Computed values

According to DFT-PBEsol, an ordered alloy with Ga on 1 of 16 Cu sites in Cu (space group Fm-3m) (neutral Cu15Ga cell of symmetry Im-3m) has an average lattice parameter a referred to the host unit cell of 3.582 Å.
At the DFT-PBEsol level, an ordered alloy with Pb on 1 of 16 W sites in W (space group Im-3m) (neutral W15Pb cell of symmetry Pm-3m) shows an average lattice parameter a referred to the host unit cell of 3.178 Å.